Q: What does rSCAN give for hexagonal Co1 Ir1 (P63/mmc) (remark: not the ground state)?
A: The magnetic moment is 1.33 μB per atom.